Simulation summary

When ScHf₃Zr₂CuTe₂ (P3₁21) is calculated with r2SCAN+rVV10, harmonic, the root-mean-square displacement of Te along one axis at 298 K by r2SCAN with dispersion forces is 0.067 Å.